Simulation summary

Task: estimate the r2SCAN with semicore states result for an O atom (bonded to 1 In, 1 Ga and 1 Zn at 1.83 to 2.18 Å) in amorphous InGaZnO₄ (undefected host, quenched structure no. 1) (remark: such values missed their lab check; a learned potential made the glass).
Answer: quadrupole coupling C_Q of ¹⁷O 2.79 MHz